First-principles data

Task: estimate the r2SCAN+rVV10 result for BiCmTe₃ in #160.
Answer: m_e* (DOS) 0.89 mₑ, effective density of states at the conduction band edge at 300 K 2.1e+19 per cm³, energy distance to the next-lowest conduction band with the same spin orientation 0.22 eV, energy of the opposite-spin conduction band minimum above the CBM 0.03 eV, m_h* 0.68 mₑ and hole DOS effective mass 1.5 mₑ

Task: estimate the r2SCAN+rVV10 result for C₄H₄Br₄O₄Pb₃ in #60.
Answer: m_e* (DOS) 4.7 mₑ, effective density of states at the conduction band edge at 300 K 2.6e+20 per cm³, energy separation to the next conduction band 0.00 eV, m_h* 2.0 mₑ, hole DOS effective mass 3.0 mₑ and N_v at 300 K 1.3e+20 per cm³

Task: estimate the r2SCAN+rVV10 result for RbSiSe₃ in #2.
Answer: m_e* (DOS) 1.7 mₑ, effective density of states at the conduction band edge at 300 K 5.6e+19 per cm³, energy separation to the next conduction band 0.74 eV, m_h* 1.7 mₑ, hole DOS effective mass 2.9 mₑ and N_v at 300 K 1.2e+20 per cm³

Task: estimate the r2SCAN meta-GGA result for Dion–Jacobson CsBa₂Nb₃O₁₀.
Answer: m_e* (DOS) 0.88 mₑ, effective density of states at the conduction band edge at 300 K 2.1e+19 per cm³, energy separation to the next conduction band 0.53 eV, m_h* 2.0 mₑ, hole DOS effective mass 3.6 mₑ and N_v at 300 K 1.7e+20 per cm³